Computed values

crystal & space group & system & method & remark & result \\
\hline
manganese ruthenium oxide (MnRuO3) & #161 & - & CHGNet 0.3.0 (machine-learned potential) & without LO-TO splitting & highest phonon wavenumber at q = 0 (without LO–TO splitting) 496 cm-1 \\
palladium nickel germanide (PdNiGe2) & #31 & -0.5% strain applied along the [001] axis & DFT (LDA) & - & computed band gap 0.00 eV \\
WNbCAs & #51 & - & DFT-PBE & - & density of states within about 0.2 eV of the Fermi energy 0.540 states/eV per atom \\
Ca5OSe4 & I4/mmm & - & PBE+D3 & - & formation energy from the elements -2.14 eV per atom \\
Sn2GeSiO8 & #47 & - & HSE06@PBE & - & computed band gap 2.90 eV \\
BaAl2HfO6 & P4/mmm & at 5 GPa & DFT-PBE & - & computed minimum direct band gap 2.625 eV \\
Ga7As3Sb4 & #8 & - & DFT (LDA) & doubtful: it includes the strain energy of another functional's geometry & formation energy from the elements -0.19 eV per atom \\
GaAlSb2 & R3m & -1% biaxial strain in the (0001) plane & DFT-PBEsol & - & energy difference ΔE with respect to the unstrained lattice 2.234 meV atom⁻¹; mean in-plane stress σ_∥ (positive = tensile) -1.205 GPa \\